First-principles data

We ran hybrid DFT (HSE06) on ordered In0.6Ga0.4As (#44) and found that its calculated minimum vertical band gap is 0.630 eV.
When PbO (Imm2) (+0.8% biaxial strain in the (001) plane) is calculated with MACE-MPA-0 (machine-learned potential), the energy relative to the unstrained structure is 0.519 meV/atom and the average in-plane stress (tensile positive) is 0.458 GPa.
When ordered Cd0.75Hg0.25S0.25Te0.75 (#6) is calculated with DFT (r2SCAN), the calculated minimum vertical band gap is 0.517 eV.
We ran hybrid DFT (HSE06) on AgCu (Pmma) and found that its average DOS within approximately ±0.2 eV of the Fermi level is 0.227 states/eV per atom and its ⟨vF⟩ is 12.19 10⁵ m/s.